Computed values

Within hybrid DFT (HSE06), TaTi₃C₂N₂ (No. 139) is found to have an average volume per atom of 10 A^3/atom.